Within DFT-PBEsol, rhombohedral BaLaO6SrTa in R3, No. 146 is found to have a ⟨ε∞⟩ of 4.596, an orientationally averaged refractive index in the long-wavelength limit of 2.144 and a birefringence (ne − no) of -0.032.

Within r2SCAN+D3(BJ)-ATM, tetragonal AsO8VY2 in I-4m2, No. 119 is found to have a ⟨ε∞⟩ of 3.652, an orientationally averaged refractive index in the long-wavelength limit of 1.911 and a birefringence (ne − no) of 0.158.

Ba2Y2O5 in Ima2 was studied in DFT-PBEsol, where its ⟨ε∞⟩ equals 4.078 and its orientationally averaged refractive index in the long-wavelength limit equals 2.019.

Within r2SCAN+D3(BJ)-ATM, tetragonal ClO3ScSr2 in P4/nmm, No. 129 (-1.5% uniaxial strain along [110]) is found to have a ⟨ε∞⟩ of 3.575 and an orientationally averaged refractive index in the long-wavelength limit of 1.891.

Within DFT-r2SCAN, KCdSbBrCl5 in P1 is found to have a ⟨ε∞⟩ of 3.179 and an orientationally averaged refractive index in the long-wavelength limit of 1.783.

monoclinic AsAuO2 in P21/m, No. 11 was studied in DFT-r2SCAN, where its ⟨ε∞⟩ equals 6.249 and its orientationally averaged refractive index in the long-wavelength limit equals 2.500.

La4N2S3 in C2/c (+3% uniaxial strain along [010]) was studied in r2SCAN+D3(BJ)-ATM, where its ⟨ε∞⟩ equals 6.295 and its orientationally averaged refractive index in the long-wavelength limit equals 2.509.

Within DFT-r2SCAN, tetragonal BiO2SeY in I4mm, No. 107 is found to have a ⟨ε∞⟩ of 7.621, an orientationally averaged refractive index in the long-wavelength limit of 2.761 and a birefringence (ne − no) of -0.180.

tetragonal HgSTe4Zn4 in I-4, No. 82 was studied in DFT-PBEsol (remark: doubtful), where its ⟨ε∞⟩ equals 9.717 and its orientationally averaged refractive index in the long-wavelength limit equals 3.117.

Cs2SnBrCl3I2 in Fmm2 was studied in DFT-r2SCAN, where its ⟨ε∞⟩ equals 3.239 and its orientationally averaged refractive index in the long-wavelength limit equals 1.800.

Within DFT-r2SCAN, tetragonal NbSe4Y in I41/a, No. 88 (remark: doubtful) is found to have a ⟨ε∞⟩ of 10.31 and an orientationally averaged refractive index in the long-wavelength limit of 3.210.

Within DFT-PBEsol, tetragonal AsCl5Fr2O in I4mm, No. 107 (remark: doubtful) is found to have a ⟨ε∞⟩ of 3.184 and an orientationally averaged refractive index in the long-wavelength limit of 1.784.

Within DFT-PBEsol, monoclinic AsBa3Br2SbSr in Pm, No. 6 (remark: doubtful) is found to have a ⟨ε∞⟩ of 6.808 and an orientationally averaged refractive index in the long-wavelength limit of 2.609.

Within EV93, trigonal CaTe6Zn5 in P3m1, No. 156 is found to have a ⟨ε∞⟩ of 7.131 and an orientationally averaged refractive index in the long-wavelength limit of 2.670.

Within DFT-r2SCAN, rhombohedral Ag3Cl6Sc in R-3, No. 148 is found to have a ⟨ε∞⟩ of 3.934, an orientationally averaged refractive index in the long-wavelength limit of 1.983 and a birefringence (ne − no) of -0.018.

Within DFT-PBEsol, tetragonal Mg4PbSeTe4 in I4/mmm, No. 139 (remark: doubtful) is found to have a ⟨ε∞⟩ of 11.76 and an orientationally averaged refractive index in the long-wavelength limit of 3.429.